{"formula": "AuCuSeS3", "sg": "#11", "xc": "r²SCAN+rVV10", "calculated direct band gap [eV]": 0.956}
{"formula": "Na2SrO2", "sg": "#164", "xc": "HSE06", "calculated direct band gap [eV]": 4.261}
{"formula": "SrZnSi", "sg": "#194", "case": "(11-20)-oriented surface, 8.5 Å slab", "xc": "TASK", "calculated direct band gap [eV]": 0.895}
{"formula": "V2MoO6", "sg": "#136", "case": "(101)-oriented surface, 8.1 Å slab", "xc": "HISS", "calculated direct band gap [eV]": 0.611}
{"formula": "ordered CdS0.6Se0.4", "sg": "#71", "case": "(100)-oriented surface, 7.7 Å slab", "xc": "HSE06", "calculated direct band gap [eV]": 1.030}
{"formula": "Cs2RbI3", "sg": "Immm", "case": "(100) surface, 8.0 Å film", "xc": "HSE12s", "calculated direct band gap [eV]": 4.072}
{"formula": "Ag2PdF4", "sg": "#14", "case": "(010)-oriented surface, 4.4 Å slab", "xc": "PBEsol", "calculated direct band gap [eV]": 1.387}
{"formula": "Zn3SeTe2", "sg": "#186", "xc": "HSE12", "calculated direct band gap [eV]": 1.823}
{"formula": "CsKAgSb", "sg": "#40", "case": "(110)-oriented surface, 10.2 Å slab", "xc": "HSE06", "calculated direct band gap [eV]": 1.030}
{"formula": "KHSe3", "sg": "P-1", "case": "(100) surface, 6.3 Å film", "xc": "HSE06", "calculated direct band gap [eV]": 2.066}
{"formula": "CuPbAsO4", "sg": "#2", "xc": "HSE06", "calculated direct band gap [eV]": 3.407}
{"formula": "NaRhS2", "sg": "#164", "case": "(11-20)-oriented surface, 10.8 Å slab", "xc": "HSE06", "calculated direct band gap [eV]": 1.360}
{"formula": "Cs2Pd3S4", "sg": "#69", "case": "(110)-oriented surface, 5.4 Å slab", "xc": "HSE06", "calculated direct band gap [eV]": 0.917}
{"formula": "ordered GaTe0.5S0.5", "sg": "#186", "xc": "HSE06+D3(BJ)", "calculated direct band gap [eV]": 1.466}
{"formula": "K2Pd3Te4", "sg": "#69", "xc": "r²SCAN+SOC", "calculated direct band gap [eV]": 0.712}
{"formula": "CaP4", "sg": "#14", "case": "(010)-oriented surface, 12.9 Å slab", "xc": "BLYP", "calculated direct band gap [eV]": 0.952}
{"formula": "BiAsS3", "sg": "#62", "case": "(010)-oriented surface, 7.5 Å slab", "xc": "HSE06", "calculated direct band gap [eV]": 1.969}
{"formula": "ordered Rb0.8K0.2F", "sg": "#87", "case": "(110)-oriented surface, 12.4 Å slab", "xc": "HSE06", "calculated direct band gap [eV]": 6.287}
{"formula": "CsNa2H3", "sg": "#71", "case": "(100)-oriented surface, 8.2 Å slab", "xc": "HSE06", "calculated direct band gap [eV]": 3.770}
{"formula": "RhNbO4", "sg": "#13", "case": "(010)-oriented surface, 11.4 Å slab", "xc": "HISS", "calculated direct band gap [eV]": 3.415}
{"formula": "ordered Ge0.75Si0.25", "sg": "#122", "xc": "HSE06", "calculated direct band gap [eV]": 1.218}
{"formula": "cesium hydride", "sg": "#194", "xc": "SCAN", "calculated direct band gap [eV]": 2.534, "experiment": "CsH (Fm-3m): band gap 4.4 eV (at zero pressure)"}
{"formula": "ordered Ga0.4Al0.6Sb", "sg": "#119", "case": "(100)-oriented surface, 4.3 Å slab", "xc": "HISS", "calculated direct band gap [eV]": 2.078}
{"formula": "Lu2Ge2O7", "sg": "C2/m", "case": "(110) surface, 10.7 Å film", "xc": "HSE06", "calculated direct band gap [eV]": 5.321}